DFT results

formula	symmetry	theory	result
YNiO3	Pnma	r2SCAN+U	relative change in magnetic moment per unit volumetric strain, (dM/M)/(dV/V) 1.19; bulk modulus B 185 GPa
Sr3YCo2O8	Pm	r2SCAN+U	distance between the nearest cobalt and oxygen atoms 1.89 Å; distance between the nearest yttrium and oxygen atoms 2.30 Å; distance between the nearest strontium and oxygen atoms 2.41 Å